crystal  space group  system  functional  remark  result  measured
gaseous Fe(OAc)2  -  name: bis(acetato)iron  ωB97M-V//ωB97X-D3(BJ)  -  Fe 3d share of the orbital emptied by vertical ionization 94 %; O 2p share of the orbital emptied by vertical ionization 4 %; root-mean-square radius of the orbital emptied by vertical ionization 0.9 Å  -
Cl atom transfer from adsorbed SiClN(CH3)2 to the Si-terminated TaSi2(10-12) surface, leaving SiN(CH3)2*  -  -  harmonic transition-state theory on r2SCAN+rVV10//rev-vdW-DF2  the same calculation in rev-vdW-DF2 missed its lab check on barriers  log10 of the forward rate constant in s⁻¹ (200 °C) 4.8; log10 of the forward rate constant in s⁻¹ (300 °C) 6.4; log10 of the forward rate constant in s⁻¹ (400 °C) 7.4; log10 of the backward rate constant in s⁻¹ (300 °C, per site at unit coverages) 3.4  -
OH-terminated amorphous HfO2 (6.7 OH nm⁻²)  -  tetrakis(ethylmethylamido)hafnium adsorbed on a full inhibitor layer of (dimethylamino)trimethylsilane (bound by SiMe3(NMe2) + H* → SiC3H9* + C2H7N; 2.5 per nm²), 1.19 nm² periodic slab, gas held at 10 Pa  transition-state theory on HSE06-D3(BJ)//r2SCAN+rVV10  not checked against measurements; one patch of a glass that a learned potential made; with estimated vibrations  log10 of the equilibrium fractional coverage by the intact molecule, ignoring reactions (250 °C) -7.1  -
system of one He atom and an unsupported graphene layer with one vacant C site  -  -  rev-vdW-DF2 on r2SCAN+rVV10 geometries  r2SCAN+rVV10 missed its lab check on the few such cases measured  adsorption energy (in its physisorption well, negative if bound) -0.018 eV  -
hafnium zirconate  Pc  aluminum substitutional on hafnium, polar orthorhombic phase, Hf and Zr in alternate (001) planes, charge 0, spin 1/2, about C1 symmetry, nucleus: Al with 6 O at 1.90 to 2.00 Å, part of the defect, 1.97 Å from the atom with the most spin  r2SCAN on HSE06 geometries  a lower, rearranged state exists; the isotropic part lacks core polarization  isotropic ²⁷Al hyperfine coupling a -24.1 MHz; axial ²⁷Al hyperfine coupling b (A∥ = a + 2b) 0.74 MHz  -
isolated neutral N–Sc atom pair  -  unrestricted formalism, lowest electronic state obtained  scalar-relativistic MP2  the basis may hold a barely bound electron too tightly; unlike r2SCAN's  net number of unpaired spins (0.5 Å apart) 2  -
Ru(0001) slab with an ordered (2×2) overlayer of O adatoms in threefold hcp positions (¼ monolayer)  -  surface Ru atom (bonded to H and 9 Ru; 1.2 Å below the adsorbate-free surface's top heavy atom; one of 2 alike) beside intact adsorbed trisilylamine, adsorbate coverage of 0.99 per nm²  r2SCAN+rVV10  at best metastable, as a reacted form is lower  bond length Ru-H 1.81 Å; shortest bond length Ru-Ru 2.59 Å; longest bond length Ru-Ru 2.73 Å  -
Mg,Ta-codoped polar orthorhombic HfO2 (Pca2₁) with 6.25% Mg and 12.5% Ta on the cation sites  -  zero stress, one Hf26Ta4Mg2O64 special quasirandom structure (SQS)  HSE06  not checked against measurements  mean optical permittivity 4.45  -
the gas-phase dissociation Ru(allyl)I(CO) → Ru(allyl)I + CO  -  -  B2GP-PLYP-D3(BJ)//ωB97X-D3(BJ)  not checked against measurements  bond dissociation energy at 0 K 2.42 eV  -
a-GaZnO (Ga:Zn = 1:5)  -  O atom (bonded to 1 Ga and 2 Zn; 2.80 Å from the defect) at an O vacancy holding one H (charge +1; as H on metal; the missing O was bonded to 4 Zn; nearest metals Zn at 1.7 Å, Zn at 2.1 Å, Zn at 2.7 Å, Zn at 2.7 Å and Ga at 3.2 Å)  HSE06 on r2SCAN geometries  such values missed their lab check; a learned potential made the glass  quadrupole coupling C_Q of ¹⁷O -3.39 MHz  -
ring-opening of surface-bound cyclo[CCHCHCHCHCH] into CHCHCHCHCCH* on the nitrogen/titanium-terminated (100) facet of TiN  -  -  rev-vdW-DF2  -  C-C distance in the transition state (breaking bond) 2.27 Å; magnitude of the transition state's imaginary frequency (rigid slab) 343 cm-1; net Bader charge on the adsorbate in the transition state -1.21 e; zero-point correction to the forward barrier -0.21 eV  -
OH-terminated amorphous Al2O3 (7.2 OH nm⁻²)  -  tricarbonyl(trimethylenemethane)ruthenium adsorbed on a full inhibitor layer of acetic acid (bound by AcOH + OH* → C2H3O2* + H2O; 5.4 per nm²), 1.11 nm² of surface per supercell  HSE06-D3(BJ)//r2SCAN+rVV10  not checked against measurements; one patch of a glass that a learned potential made; the reference layer relaxed to a lower form; the slab has a lower form  molecular adsorption energy (negative if bound) -0.51 eV  -
indium gallium zinc oxide  P2/m  nitrogen interstitial, cation-ordered cell, M = 2 μB at charge +1, M = 1 μB at charge 0, metastable structure in charge state +1  DD-r2SCAN  one charge is never the lowest (negative U); such values missed their lab check  vertical emission energy if radiative (electron capture at charge +1) 0.11 eV; vertical photoionization energy (electron release from charge 0) 3.01 eV; vertical emission energy if radiative (hole capture at charge 0) 1.07 eV; vertical photoionization energy (hole release from charge +1) 3.97 eV  -
TaF5 on α-cristobalite SiO2(101) with 4.9 single silanols per nm²  -  non-dissociative adsorption, θ = 0.61 nm⁻²  HSE06-D3//r2SCAN+rVV10  the same calculation in r2SCAN+rVV10 missed its lab check; counts from the monomer, though the vapour can be largely dimers  adsorption energy (negative if bound) -1.32 eV  -
NH2/NH-terminated amorphous Si3N4 (4.3 NH2/nm², 4.3 NH/nm²)  -  tricarbonyl(trimethylenemethane)ruthenium adsorbed on a full inhibitor layer of butyltrihydroxysilane (bound by Si(nBu)(OH)3 + NH2* → SiC4H11O3* + NH3; 3.4 per nm²), 1.16 nm² periodic slab, gas held at 10 Pa  transition-state theory on rev-vdW-DF2//r2SCAN+rVV10  not checked against measurements; one patch of a glass that a learned potential made; the slab has a lower form; with estimated vibrations  log10 of the equilibrium fractional coverage by the intact molecule, ignoring reactions (250 °C) -10.0  -
gaseous CrCl3⁺  -  triplet, cation of: chromium trichloride  ωB97X-D3(BJ)  -  harmonic wavenumber (mode 1 of 6 in ascending order) 25 cm-1; harmonic wavenumber (mode 2 of 6 in ascending order) 66 cm-1; harmonic wavenumber (mode 3 of 6 in ascending order) 137 cm-1; harmonic wavenumber (mode 4 of 6 in ascending order) 441 cm-1; harmonic wavenumber (mode 5 of 6 in ascending order) 531 cm-1; harmonic wavenumber (mode 6 of 6 in ascending order) 615 cm-1  -
4H-carborundum  -  carbon–phosphorus defect pair (C_i–P_Si), 4H polytype, charge 0, spin 1/2, on the hexagonal site of Si, about Cs symmetry, nucleus: Si with 5 C at 1.86 to 2.21 Å, 2.21 Å from the atom with the most spin, mean of 2 alike  PBEsol on HSE06 geometries  -  net spin on the atom (in its Voronoi cell) 0.036 electrons  -
bare TiN(100) versus amorphous SiO2 with 4.1 OH per nm²  -  initial uptake of TiCl4 after the inhibitor acetic acid (100 Pa; a full layer wherever it stays), precursor at 10 Pa  transition-state theory on optB88-vdW//r2SCAN+rVV10 (no better than guessing on published processes)  r2SCAN+rVV10 missed its lab check on sticking probabilities; first steps on ideal surfaces, not a film's selectivity; one patch of a glass that a learned potential made; the limits are for a further step that takes 1 s or no time; the slab has a lower form; this approach missed its lab check on selectivity; uptake on TiN(100) is rough  lower limit of log10 of the uptake rate on TiN(100) over that on SiO2 (150 °C) -3.9; upper limit of log10 of the uptake rate on TiN(100) over that on SiO2 (150 °C) 7.2  -
bixbyite In2O3  Ia-3  Zn on In's site next to a vacancy of In, charge -1, spin 1/2, on the In site with 6 O at a mean 2.18 Å and the In site with 6 O at a mean 2.19 Å, about C1 symmetry, nucleus: O with 1 Zn at 2.13 Å and 3 In at 2.17 to 2.20 Å, 2.88 Å from the atom with the most spin  r2SCAN on HSE06 geometries  the sign means little, as η is near 1  quadrupole coupling eQVzz/h of ¹⁷O 0.80 MHz  -
amorphous In-Ga-Zn-O (In:Ga:Zn = 1:1:2)  -  O atom (bonded to 2 In and 2 Zn at 1.95 to 2.37 Å), pristine, quenched model 4  r2SCAN with semicore states  such values missed their lab check; a learned potential made the glass; the sign means little, as η is near 1  quadrupole coupling C_Q of ¹⁷O -1.92 MHz  -
the reaction SiI3CH2CHCH2* → CH2CHCH2* + SiI3* on Si-terminated CoSi2(111)  -  -  harmonic transition-state theory on rev-vdW-DF2  this method missed its lab check on barriers  log10 of the forward rate constant in s⁻¹ (200 °C) 1.5; log10 of the forward rate constant in s⁻¹ (300 °C) 3.6; log10 of the forward rate constant in s⁻¹ (400 °C) 5.2; log10 of the backward rate constant in s⁻¹ (300 °C, per site at unit coverages) -5.2; log10 of the reaction probability per collision from the gas (300 °C) -8.4  -
GaN(0001) slab in which three of every four top gallium atoms carry OH and the fourth carries H2O  -  reaction OH* + aniline → NHPh* + H2O, 1.05 nm² of surface per supercell  HSE06-D3(BJ)//r2SCAN+rVV10  r2SCAN+rVV10 missed its lab check on barriers; other bonds change too; the polar slab has an unscreened field; the slab has a lower form  activation barrier (from the adsorbed state) 1.11 eV; transition-state energy (relative to the separated reactants) 0.34 eV  -
hexagonal tantalum diboride  -  -  optB88-vdW//rev-vdW-DF2  not checked against measurements  formation energy -0.60 eV/atom  formation enthalpy -209.2 kJ/mol (hexagonal, 298 K)
H-terminated Si(110) (apart from the reaction site)  -  loss peak (mostly the Si-H stretch of SiH bonded to three Si; the lower in wavenumber of 2 such) in the infrared difference spectrum (after less before, reacting groups only, field normal to the surface, 20 cm-1 line width) of the step SiHCl3(g) → SiHCl2* + Cl* (at two bonded surface atoms (bare Si and bare Si)), computational cell 1.3 nm² in area  r2SCAN+rVV10  not checked against measurements; this method's intensities are noisy on Si and Ge, and weak ones by twofold or more; the product may have lower forms  infrared intensity lost (per cell, as that of one line of the same height) 10 km/mol  -
Na2Si2O5 with an amorphous structure  -  reaction Na-O + H2O → Na-OH + H-O of one molecule with one Na-O bond, at one 2.33 Å bond picked as typical, with the attacked Na bonded to 5 O, and the leaving O to 1 Si and 3 Na at angles of 94°, 101° and 113° to the bond, in the product  r2SCAN+rVV10  a learned potential made the glass; other bonds change too; the attacked bond doesn't fully break  distance from the attacked Na to the leaving O 2.48 Å; distance from the attacked Na to the molecule's O 2.16 Å; distance from the molecule's O to the transferred H 4.03 Å; distance from the leaving O to the transferred H 0.98 Å  -
bare W(110) surface relative to amorphous SiO2 with 4.1 OH nm⁻²  -  initial uptake of HfI4 after the inhibitor aniline (100 Pa; a layer with a one-molecule gap in each cell wherever it stays), at 10 Pa precursor  transition-state theory on rev-vdW-DF2//r2SCAN+rVV10 (no better than guessing on published processes)  this method missed its lab check on sticking probabilities; first steps on ideal surfaces, not a film's selectivity; one patch of a glass that a learned potential made; the reference surface relaxed to a lower form; the slab has a lower form; this approach missed its lab check on selectivity; uptake on W(110) may be too high  log10 of the uptake rate on W(110) over that on SiO2 (150 °C) 0.0; log10 of the uptake rate on W(110) over that on SiO2 (250 °C) 0.0; log10 of the uptake rate on W(110) over that on SiO2 (350 °C) 0.2  -
TiO2(001) (anatase, hydroxylated, terminal OH at 4.7 nm⁻²)  -  surface Ti atom (bonded to 4 O, and to 2 F of the adsorbate; 1.6 Å below the adsorbate-free surface's top heavy atom; one of 2 alike) beside reacted MoF6 (split into F5MoO (with O from the slab, on Ti) and F (on Ti)), adsorbate coverage of 0.78 per nm²  HSE06 ΔSCF on r2SCAN+rVV10 geometries  its lab check passed, but had no case like this; the real surface's full reconstruction is left out; its calibration, in a metal, may not carry over; other products may be lower; less sure for a transition metal in a compound  core-level Ti 2p3/2 binding energy (from the vacuum level of the adsorbate-free surface, calibrated to one measured line) 464.05 eV  -
electron-induced heterolytic dissociation Mo(CO)2(PF3) → Mo(CO)(PF3)⁻ + CO⁺ in the gas phase  -  -  ωB97M-V//ωB97X-D3(BJ)  not checked against measurements  thermochemical threshold energy at 0 K 15.31 eV  -
bilayer of α-In2Se3 (fourfold side up) on α-In2Se3 (fourfold side down) in AbBcA AcBbA stacking  -  in-plane lattice strained -4% along both axes, site letters run upward, cations lowercase and anions uppercase  HSE06-D3(BJ) on r2SCAN+rVV10 geometries  not checked against measurements; a layer's own planes slip at some shifts, so it may keep its form only by symmetry; sensitive to the layer spacing, which this method didn't relax  energy relative to AbBcA BaCcB stacking 135.90 meV per unit cell  -
gaseous V(NtBu)(OMe)3  -  -  PBE0-D3(BJ)  -  dipole moment 3.47 D; HOMO energy -7.45 eV; computed HOMO-LUMO gap 6.45 eV; zero-point energy 663.0 kJ/mol; standard entropy at 298 K 580 J/(mol K); harmonic wavenumber of the strongest infrared band 1156 cm-1  -
thermal ALD of Mo on Mo(321) from MoF6, then SiH4  -  doses: 10 Pa for 2 s then 100 Pa for 10 s, with 5 s purges  a mean-field microkinetic model on rev-vdW-DF2 (worse than guessing on published processes)  this model missed its lab check; every site acts as a step edge in the model; some by-products' volatility is assumed; rests on which adsorbates are assumed to crowd each other; the precursor may go on decomposing, so the real window may end far lower; the film may be impure; by-products leave only because the model's crowding weakens their binding  lowest temperature of the ALD window (scanned from 50 to 400 °C) 50 °C; highest temperature of the ALD window (scanned from 50 to 400 °C) 400 °C  -
Si4O5N2/Si(001) interface with a nearby oxygen vacancy  -  0.3 Å into the amorphous Si4O5N2 from interface 1, total charge +1, reaction: Si-H-Si → Si-Si + H on a nearby anion  HISS  one path at one site in one model; an end point may not be fully relaxed; more than one step, with one saddle converged; the products have a lower arrangement; not checked against measurements  reverse barrier 0.63 eV  -